GGA-PBEsol gives SnGe [P3m1] (-3.6% uniaxial strain along [0001], other dimensions held) (remark: doubtful) an energy relative to the unstrained structure of 13.29 meV per atom.
rigid-ion Morse (force field) predicts that monoclinic ZrO2 [P21/c, no. 14] (+1.2% shear strain between [010] and [001]) has an energy relative to the unstrained structure of 0.799 meV per atom and a shearing stress of 1.817 GPa.
EAM (force field) predicts that Fe4Co3Ni [Cmmm, no. 65] (+3% shear strain between [100] and [010]) has an energy relative to the unstrained structure of 3.931 meV per atom and a shearing stress of 3.680 GPa.
PET-OMAD-S (machine-learned potential) predicts that 4H-Ge [P63/mmc, no. 194] (+2% biaxial strain in the (0001) plane) has an energy relative to the unstrained structure of 7.549 meV per atom and a mean in-plane stress σ_∥ (positive = tensile) of 2.587 GPa.